First-principles data

Q: What does AM05 give for vacancy-ordered double perovskite Rb2SnCl6 (Fm-3m) (on the lattice of Cs2SnCl6)?
A: The shear modulus (Hill average) is 4.27 GPa, the Young's modulus (Hill average) is 10.58 GPa, the elastic constant C11 is 11.73 GPa, the elastic constant C12 is 4.26 GPa and the elastic constant C44 is 4.67 GPa.

Q: What does PET-OMat-S (machine-learned potential) give for Ag5 Mg4 Ta1 (P4/mmm)?
A: The volume is 18.2 Å³ per atom.

Q: What does HSE06+D3(BJ) give for Cu1 Sb1 Sn1 (I4mm) (remark: doubtful: it includes the strain energy of another functional's geometry)?
A: The formation energy is 0.13 eV per atom.

Task: estimate the PBEsol result for Ba1 O3 V1 (Pm$\bar{3}$m) (-1.5% strain applied along the [111] axis).
Answer: density of states within about 0.2 eV of the Fermi level 0.334 states/eV per atom, spin polarisation near the Fermi level 10.94 %, energy relative to the unstrained cell 2.976 meV/atom and uniaxial stress, positive in tension -5.085 GPa

Task: estimate the SevenNet-0 (machine-learned potential) result for Pb4Sn3Te7 (R3m).
Answer: shear modulus (Hill average) 21.82 GPa, Young's modulus (Hill average) 55.21 GPa, elastic constant C11 67.31 GPa, elastic constant C12 19.50 GPa, elastic constant C13 30.99 GPa and elastic constant C33 55.52 GPa

Q: What does PBEsol give for La3 Mg1 Ru1 (Pm$\bar{3}$m)?
A: The density of states within about 0.2 eV of the Fermi level is 0.966 states/eV per atom.

Q: What does r²SCAN give for Ag2 La1 Zn1 (C2/c) (remark: doubtful: it includes the strain energy of another functional's geometry)?
A: The formation energy is -0.27 eV per atom.

Q: What does HSE06 give for Ca2 Sn1 Te3 (P$\bar{3}$m1)?
A: The elastic constant C13 is 29.18 GPa, the elastic constant C33 is 65.83 GPa, the elastic constant C44 is 34.21 GPa, the Poisson's ratio (Hill average) is 0.244, the longitudinal speed of sound in a polycrystal is 3.876 km/s and the transverse speed of sound in a polycrystal is 2.256 km/s.

Task: estimate the HSE06 result for Al2 Cu2 Ir1 Ni2 Pt1 (P$\bar{4}$m2).
Answer: calculated band gap 0.00 eV

Q: What does mBEEF give for C$_6$H$_2$F$_4$O$_2$ (P2$_1$/c) (at p = 1 GPa)?
A: The calculated smallest direct gap is 3.522 eV.

Task: estimate the MACE-MPA-0 (machine-learned potential) result for Cu3 In2 (P$\bar{3}$m1).
Answer: elastic constant C44 28.07 GPa, Poisson's ratio (Hill average) 0.420, longitudinal speed of sound in a polycrystal 3.498 km/s, transverse speed of sound in a polycrystal 1.301 km/s and elastic Debye temperature 170.0 K

Task: estimate the optB88-vdW result for Sn5Ge10Pb (P3m1) (+2% biaxial strain in the (0001) plane).
Answer: density of states within about 0.4 eV of the Fermi level 0.123 states/eV per atom

Q: What does r²SCAN give for beta-TaNO (P21/c) (at 5 GPa)?
A: The hole mass (harmonic mean over directions) is 1.255 m_e.

Task: estimate the LDA result for Co2 Ga2 Hf2 Ir1 Rh1 (P$\bar{4}$m2).
Answer: magnetic moment 0.20 μB per atom

Q: What does PET-OMat-S (machine-learned potential) give for Ag1 Au2 Ba4 Bi1 (R$\bar{3}$m)?
A: The volume is 36.2 Å³ per atom.

Task: estimate the LDA (VWN) result for Ga1 N3 Sc1 Y1 (Imm2) (at p = 5 GPa).
Answer: calculated band gap 0.79 eV